Simulation summary

amorphous Zn0.54In0.31Al0.15O1.23 by r2SCAN with HSE06's shift (remark: a learned potential made the glass) => index of refraction at 633 nm 2.023